Calculated properties

## a-HfO2 (6.7 OH/nm²), reaction [C4H9O3P]H* + Hf(NEtMe)4 → [C4H9O3P]Hf(NEtMe)3* + HNEtMe (Hf(NEtMe)4 = tetrakis(ethylmethylamido)hafnium) at a full inhibitor layer of butylphosphonic acid (bound by BuPO3H2 + OH* → PC4H10O3* + H2O; 3.3 per nm²), less one molecule per cell,, 1.19 nm² supercell
r2SCAN+rVV10 results
remark: not checked against measurements; one patch of a glass that a learned potential made; other bonds change too; the separated products may be too high
E(separated products) − E(separated reactants): -1.23 eV

## Hf at the (10-11)[1-210] symmetric tilt grain boundary in hcp Ru, one solute atom per 0.66 nm²
PBEsol results
remark: only its sign in r2SCAN was checked against measurements
change in ideal work of separation per segregant atom, Rice-Wang thermodynamic model, segregant remaining at its as-fractured site (negative if embrittling): -0.44 eV

## Mo(110) slab with a p(2×1) array of O adatoms in threefold-coordinated hollows (½ monolayer), N atom (bonded to 2 C and Si) of intact adsorbed SiH3(NiPr2), coverage 0.89 × 10¹⁴ cm⁻²
r2SCAN ΔSCF on r2SCAN+rVV10 geometries results
remark: not checked against measurements; at best metastable, as a reacted form is lower; the hole is probably overscreened in this small cell
N 1s binding energy plus the adsorbate-free surface's work function, minus the 1s binding energy of N bonded to 2 C and Si in gaseous SiH3(NiPr2): -0.29 eV
final-state (screening) part of the N 1s shift (relative to N bonded to 2 C and Si in gaseous SiH3(NiPr2), after adding the adsorbate-free surface's work function): -1.71 eV

## pristine monoclinic ZrO2(-111), surface O atom (bonded to 2 Zr, and to Si of the adsorbate; 0.1 Å above the adsorbate-free surface's top heavy atom) beside reacted SiHMe3 (split into C3H9Si (on O) and H (on Zr)), coverage 0.75 × 10¹⁴ cm⁻²
HSE06 ΔSCF on r2SCAN+rVV10 geometries results
remark: its lab check passed, but had no case like this; other products may be lower
O 1s XPS peak position on a binding-energy scale zeroed at the adsorbate-free surface's vacuum level and calibrated with one measured line: 536.07 eV
XPS chemical shift of O 1s from the substrate component: 0.90 eV

## a-SiO2 (4.1 OH/nm²), reaction O-H* + Ru(tmm)(CO)3 → O-Ru(CO)3(tmm·H)* (Ru(tmm)(CO)3 = tricarbonyl(trimethylenemethane)ruthenium) at a full inhibitor layer of 1,2,4-triazole (bound by triazole + OH* → C2H2N3* + H2O; 3.4 per nm²), less one molecule per cell,, 1.45 nm² supercell, gas pressure 10 Pa
transition-state theory on optB88-vdW//r2SCAN+rVV10 results
remark: not checked against measurements; one patch of a glass that a learned potential made; the product can fall back, so it assumes a further step that takes 1 s; the slab has a lower form; with estimated vibrations
log10(r_net / s⁻¹) per site at 150 °C, competing reactions neglected: -7.9
log10(r_net / s⁻¹) per site at 250 °C, competing reactions neglected: -8.8
log10(r_net / s⁻¹) per site at 350 °C, competing reactions neglected: -9.7

## CaPdSi (space group P21/c, #14), r²SCAN geometry, b < a < c setting
HSE06 results
average Fermi velocity: 5.24 ×10⁵ m/s

## gaseous TiHF3, name: trifluorohydridotitanium
binary-encounter-Bethe (BEB) theory on Hartree-Fock orbitals with an ωB97M-V threshold results
remark: not checked against measurements; Hartree-Fock's electronic state may differ from DFT's
total electron impact ionisation cross-section at 200 eV: 5.45 Å²
total electron impact ionisation cross-section at 500 eV: 3.65 Å²
total electron impact ionisation cross-section at 1000 eV: 2.33 Å²

## CH3NH2* → CH3* + NH2* on Al/Ni-terminated NiAl(110)
rev-vdW-DF2 results
remark: this method missed its lab check
barrier height from the adsorbed reactant to the transition state: 2.17 eV
energy of the activated complex relative to the reactant in the gas phase: 1.09 eV

## the reaction cod* → cyclo[CCH2CH2CHCHCH2CH2CH]* + H* on Ir(211), cod: 1,5-cyclooctadiene
optB88-vdW//rev-vdW-DF2 results
remark: not checked against measurements
reaction energy E_rxn, non-interacting separate adsorbates: -0.26 eV

## Al5W (space group P6322, #182), Al vacancy, Wyckoff position 2b (Al)
r2SCAN + defect scattering theory results
remark: not checked against measurements; only the initial slope, as a whole at.% may add far less; may not be converged with the cell's size
direction-averaged residual resistivity per atomic percent in the dilute limit: 10.8 μΩ cm per at.%
dρ_0,a/dc (c → 0): 9.58 μΩ cm per at.%
specific residual resistivity along the c axis (dilute limit): 13.2 μΩ cm per at.%

## reaction of HCl with YCl2(H2O)–OY(OH)2(H2O) (model compound for Y2O3) that cleaves the Y–O linkage in aqueous solution, 3 additional explicit water molecules, 1 M preassociated etchant, incoming ligand binds to the metal first
ωB97M-V/C-PCM//B3LYP-D4 results
remark: this method missed its lab check; includes the metal's uptake of water; the metal may hold too few waters; forms with a further bridge, which can be much lower, were left out
Gibbs free energy of the reactant complex relative to the separated reactants at 25 °C: -186.8 kJ mol⁻¹
G_rel of the 1st TS (forming Y–Cl bond, 25 °C, zero at separated reactants): -179.0 kJ mol⁻¹
Gibbs free energy of the first intermediate (bond intact, new non-water ligand on the metal) relative to the separated reactants at 25 °C: -214.1 kJ mol⁻¹
ΔG(TS2, 2 H transfers) vs. separated reactants at 25 °C: -136.2 kJ mol⁻¹
Gibbs free energy change at 25 °C from the separated reactants to the second intermediate, with the bond intact and a new non-water ligand on the metal center: -117.2 kJ mol⁻¹
relative Gibbs energy of TS3 (Y-O scission, 25 °C, separated reactants = 0): -113.3 kJ mol⁻¹

## reduced-density amorphous InGaZnO4 (ρ = 5.24 g cm⁻³), O atom (bonded to 2 Ga and 1 Zn at 1.81 to 2.01 Å), defect-free, melt-quenched sample 5
r2SCAN results
remark: such values missed their lab check; a learned potential made the glass
¹⁷O QCC (C_Q): 4.43 MHz
quadrupolar asymmetry: 0.37

## β-Si3N4(0001) with 6.0 NH2 and 6.0 NH per nm², adsorbed product of the step N-TaCl4* + NH3 → N-TaCl3(NH2)* + HCl (earlier: TaCl5 binds at N-H and loses Cl as HCl), coverage 0.67 per nm²
r2SCAN on r2SCAN+rVV10 geometries results
remark: the product may have lower forms
vacuum level (VL) shift due to the adsorbate, referenced to the adsorbate-free surface: 1.36 eV

## clean (0001) surface of ruthenium in comparison with amorphous HfO2 bearing 6.7 OH per square nanometer, initial uptake of bis(ethylcyclopentadienyl)ruthenium after the inhibitor butanal (100 Pa; a layer with a one-molecule gap in each cell wherever it stays), 10 Pa precursor partial pressure
transition-state theory on r2SCAN+rVV10 (no better than guessing on published processes) results
remark: this method missed its lab check on sticking probabilities; first steps on ideal surfaces, not a film's selectivity; one patch of a glass that a learned potential made; the limits are for a further step that takes 1 s or no time; this approach missed its lab check on selectivity; uptake on HfO2 is rough; uptake on Ru(0001) may be too high
lower limit of the common logarithm of the Ru(0001)-to-HfO2 uptake-rate ratio at 150 °C: 0.0
upper limit of the common logarithm of the uptake rate on Ru(0001) divided by that on HfO2, 150 °C: 15.3

## Al,Ta co-doped antipolar orthorhombic Pbca Hf0.5Zr0.5O2 with 6.25% Al and 6.25% Ta on the cation sites, relaxed lattice parameters and positions (zero stress), one Hf14Zr14Al2Ta2O64 SQS, no configurational averaging
LDA results
remark: not checked against measurements
relative energy (polar Pca2_1 phase = 0): 0.4 meV per formula unit

## Si(110) with H termination away from the reaction site, reaction Ge2H6(g) → GeH3* + GeH3* (dissociative adsorption) at two bonded surface atoms (bare Si and bare Si), 1.25 nm² surface cell
HSE06-D3(BJ)//r2SCAN+rVV10 with a CCSD(T) cluster correction results
remark: not checked against measurements
adsorption energy before reaction (negative if bound): -0.51 eV